crystal, symmetry, system, functional, e²qQ/h for ⁶⁹Ga [MHz], spin density integrated over the atom's Voronoi cell [electrons]
β-Ga2O3, C2/m, "F on O's site next to Ti on Ga's site, charge +1, spin 1/2, on the O site with 3 Ga at a mean 1.91 Å and the Ga site with 6 O at a mean 2.00 Å, about C1 symmetry, nucleus: Ga with 4 O at 1.83 to 1.88 Å, 3.45 Å from the atom with the most spin", DD-PBE0 on HSE06 geometries, 18.8, 0.002
GaN, -, "In incorporated on the Ga sublattice paired with a Ga vacancy defect, charge -1, spin 1, about Cs symmetry, nucleus: Ga with 4 N at 1.92 to 1.96 Å, 1.92 Å from the atom with the most spin, mean of 2 alike", r2SCAN on HSE06 geometries, 12.8, -0.007